Computed values

compound, case, functional, remark, result
cyclo[CH(SiI2)CHCHCHCH]* → cyclo[CH(SiI)CHCHCHCH]* + I* on the Si-terminated (110) surface of Mo5Si3, -, harmonic transition-state theory on RPBE//rev-vdW-DF2, "only an estimate, as no saddle converged", log10 of the forward rate coefficient in s⁻¹ at 200 °C 11.1; log10 of the forward rate coefficient in s⁻¹ at 300 °C 11.3; log10 of the forward rate coefficient in s⁻¹ at 400 °C 11.5
the reaction Al(CH3)(Cp)* → Al(Cp)* + CH3* on Al/Rh-terminated RhAl(110), -, harmonic transition-state theory on RPBE//rev-vdW-DF2, "an adsorbate's ring lies on the surface, and has nearly left its metal", log10 of the forward rate coefficient in s⁻¹ at 200 °C 5.6; log10 of the forward rate coefficient in s⁻¹ at 300 °C 7.0; log10 of the forward rate coefficient in s⁻¹ at 400 °C 8.1
reaction Rh(C2H4)2(acac)* → Rh(C2H4)2* + acac* on Rh(211) precovered with 7.9 O per nm², "1.78 nm² cell, acac: acetylacetonate", harmonic transition-state theory on optB88-vdW//rev-vdW-DF2, "the same calculation in rev-vdW-DF2 missed its lab check on clean surfaces' barriers; the surface itself rearranges; the barrier may be too high, as the path starts above the reactants' lowest state; the saddle has no imaginary mode on a rigid slab; the layer rearranges into a higher form than its reference, and a lower one may exist; DFT didn't follow the whole path; may be too fast, as any rise to the separated fragments isn't counted", log10 of the forward rate coefficient in s⁻¹ at 200 °C -3.3; log10 of the forward rate coefficient in s⁻¹ at 300 °C -0.5; log10 of the forward rate coefficient in s⁻¹ at 400 °C 1.5
Ir(hfac)(CO)2* → Ir(CF3C(O)CC(CF3)O)(CO)2* + H* step on an iridium(211) surface precovered with 7.7 NH per nm², "1.82 nm² cell, hfac: hexafluoroacetylacetonate", harmonic transition-state theory on RPBE//rev-vdW-DF2, "an adsorbed state may be short-lived; it may split as it lands; the barrier may be far too high, as the path may not begin at the reactant's lowest pose; may be too fast, as any rise to the separated fragments isn't counted; the reactant is unbound in this method, so this means little", log10 of the forward rate coefficient in s⁻¹ at 200 °C -13.2; log10 of the forward rate coefficient in s⁻¹ at 300 °C -8.8; log10 of the forward rate coefficient in s⁻¹ at 400 °C -5.6
AlH(CH3O)(ads) → Al(CH3O)(ads) + H(ads) on Al-terminated D023-ZrAl3(110), -, harmonic transition-state theory on r2SCAN+rVV10//rev-vdW-DF2, the same calculation in rev-vdW-DF2 missed its lab check on barriers, "log10 of the forward rate coefficient in s⁻¹ at 200 °C 5.7; log10 of the forward rate coefficient in s⁻¹ at 300 °C 7.0; log10 of the forward rate coefficient in s⁻¹ at 400 °C 7.8; log₁₀(k_−1/s⁻¹), reverse step, per site with θ = 1 for each reacting adsorbate, T = 300 °C 10.6"
SiH4* → SiH3* + H* over Si-terminated Mo3Si(110) in the presence of 3.7 PF3 per nm², simulation cell of 1.35 nm² in the surface plane, harmonic transition-state theory on optB88-vdW//rev-vdW-DF2, "the same calculation in rev-vdW-DF2 missed its lab check on clean surfaces' barriers; the layer rearranges into a higher form than its reference, and a lower one may exist", "log10 of the forward rate coefficient in s⁻¹ at 200 °C 11.6; log10 of the forward rate coefficient in s⁻¹ at 300 °C 11.9; log10 of the forward rate coefficient in s⁻¹ at 400 °C 12.2; log₁₀(k_−1/s⁻¹), reverse step, per site with θ = 1 for each reacting adsorbate, T = 300 °C 12.4; log10 of the reactive sticking coefficient at 300 °C, neglecting site blocking by the layer 0.0"
the reaction Mo((CH3)3CN)2(N(CH3)2)2* → Mo((CH3)3CN)(N(CH3)2)2* + (CH3)3CN* on Mo(110) precovered with 2.3 (CH3)3CN per nm², 1.75 nm² cell, harmonic transition-state theory on RPBE//rev-vdW-DF2, "may be too fast, as any rise to the separated fragments isn't counted; the reactant is unbound in this method, so this means little", log10 of the forward rate coefficient in s⁻¹ at 200 °C -2.2; log10 of the forward rate coefficient in s⁻¹ at 300 °C 0.4; log10 of the forward rate coefficient in s⁻¹ at 400 °C 2.3
reaction Al(EtCp)(CH3)2* → Al(CH3)2* + (EtCp)* on Al-terminated NiAl(100), -, harmonic transition-state theory on rev-vdW-DF2, "this method missed its lab check on barriers; an adsorbate's ring lies on the surface, and has nearly left its metal; no saddle, as the path falls straight to the products", log10 of the forward rate coefficient in s⁻¹ at 200 °C 12.2; log10 of the forward rate coefficient in s⁻¹ at 300 °C 12.5; log10 of the forward rate coefficient in s⁻¹ at 400 °C 12.8
reaction Ru(cymene)(chd)* → Ru(cyclo[C(CH(CH3)2)CHCHC(CH2)CHCH])(chd)* + H* on Ru(0001) precovered with 7.5 O per nm², "1.59 nm² cell, chd: 1,3-cyclohexadiene, cymene: p-cymene", harmonic transition-state theory on optB88-vdW//rev-vdW-DF2, "the same calculation in rev-vdW-DF2 missed its lab check on clean surfaces' barriers; includes a transfer of charge that depends on the cell, and is probably overstated; may be too fast, as any rise to the separated fragments isn't counted", log10 of the forward rate coefficient in s⁻¹ at 200 °C 5.6; log10 of the forward rate coefficient in s⁻¹ at 300 °C 6.8; log10 of the forward rate coefficient in s⁻¹ at 400 °C 7.6
reaction TiF4* → TiF3* + F* on Al-terminated γ-TiAl(110) precovered with 6.6 C2H5 per nm², simulation cell of 1.37 nm² in the surface plane, harmonic transition-state theory on r2SCAN+rVV10//rev-vdW-DF2, "the same calculation in rev-vdW-DF2 missed its lab check on clean surfaces' barriers; the surface itself rearranges; the layer rearranges into a higher form than its reference, and a lower one may exist; may include a further rebuilding of the surface; the slab's lower magnetic state isn't used; may be too fast, as any rise to the separated fragments isn't counted", log10 of the forward rate coefficient in s⁻¹ at 200 °C 10.5; log10 of the forward rate coefficient in s⁻¹ at 300 °C 10.9; log10 of the forward rate coefficient in s⁻¹ at 400 °C 11.2
the reaction W(CH3)Br4* → WBr4* + CH3* on W(110), -, harmonic transition-state theory on RPBE//rev-vdW-DF2, the saddle has no imaginary mode on a rigid slab; further bonds break past the saddle, log10 of the forward rate coefficient in s⁻¹ at 200 °C 12.0; log10 of the forward rate coefficient in s⁻¹ at 300 °C 12.0; log10 of the forward rate coefficient in s⁻¹ at 400 °C 12.1
the reaction MoH2* + H* → MoH* + H2* on Mo/Si-terminated tetragonal MoSi2(110), -, harmonic transition-state theory on r2SCAN+rVV10//rev-vdW-DF2, the same calculation in rev-vdW-DF2 missed its lab check on barriers; the saddle has no imaginary mode on a rigid slab, "base-10 logarithm of the per-site forward rate constant in s⁻¹ at 200 °C and unit coverages 5.0; base-10 logarithm of the per-site forward rate constant in s⁻¹ at 300 °C and unit coverages 6.2; base-10 logarithm of the per-site forward rate constant in s⁻¹ at 400 °C and unit coverages 7.1; log₁₀(k_−1/s⁻¹), reverse step, per site with θ = 1 for each reacting adsorbate, T = 300 °C 12.5"